zinc-blende CdTe [F-43m], Ag on Cd's site next to P on Te's site, charge +2 by DFT (r2SCAN) => average Bader charge of 2 Te atoms 3.3 Å from the defect center -0.32 e, Te Bader charge (one atom, 4.1 Å from the defect center) -0.50 e, Cd Bader charge (one atom, 4.2 Å from the defect center) 0.59 e, average Bader charge of 2 Cd atoms 4.4 Å from the defect center 0.57 e, Cd Bader charge (one atom, 4.6 Å from the defect center) 0.61 e, average Bader charge of 2 Cd atoms 4.9 Å from the defect center 0.59 e